Simulation summary

GGA-PBEsol predicts that Cu3Au-type TaIr3 has a density of states within about 0.2 eV of the Fermi energy of 0.357 states/eV per atom and a mean Fermi velocity ⟨vF⟩ of 6.164 10⁵ m/s.
GGA-PBE gives BiAlO3 (space group #25) (at 3 GPa) (remark: doubtful) a density of states within about 0.2 eV of the Fermi energy of 0.138 states/eV per atom.
LDA predicts that SnVS3Se (space group P3m1) (at 6 GPa) has a density of states within about 0.2 eV of the Fermi energy of 0.505 states/eV per atom and a maximum site-projected spin moment of 0.000 μ_B.
GGA-PBEsol predicts that Al2NAs (space group #156) has a density of states within about 0.2 eV of the Fermi energy of 0.111 states/eV per atom.
LDA predicts that TaVCN (space group #156) (+4.5% biaxial strain in the (10-10) plane) has a density of states within about 0.2 eV of the Fermi energy of 0.726 states/eV per atom and a mean Fermi velocity ⟨vF⟩ of 2.651 10⁵ m/s.
r²SCAN gives AgNiAsBr (space group R3m) (at 1.5 GPa) a density of states within about 0.2 eV of the Fermi energy of 0.653 states/eV per atom and a mean Fermi velocity ⟨vF⟩ of 3.261 10⁵ m/s.
r²SCAN gives Pr2CuO4 (space group #139) (remark: 4f moments left out) a density of states within about 0.2 eV of the Fermi energy of 0.104 states/eV per atom and a maximum site-projected spin moment of 0.043 μ_B. Measurements on it find an ordered moment of 0.4 μB (for Cu, neutron scattering).
GGA-PBEsol gives AuInTe2 (space group P3m1) a density of states within about 0.2 eV of the Fermi energy of 0.242 states/eV per atom.
AM05 gives Ge4C (space group #12) a density of states within about 0.2 eV of the Fermi energy of 0.077 states/eV per atom.
r²SCAN gives Ni4AuCuSn2 (space group #166) (-3.6% biaxial strain in the (10-10) plane) a density of states within about 0.2 eV of the Fermi energy of 0.583 states/eV per atom.
GGA-PBE gives FeVS2Se2 (space group #187) a density of states within about 0.2 eV of the Fermi energy of 0.521 states/eV per atom, a spin polarization around the Fermi energy of -33.85 % and a maximum site-projected spin moment of 1.309 μ_B.
vdW-DF-C09 gives LuCu2In (space group #225) (on the lattice of LuAu2In) a density of states within about 0.2 eV of the Fermi energy of 0.422 states/eV per atom and a mean Fermi velocity ⟨vF⟩ of 7.208 10⁵ m/s.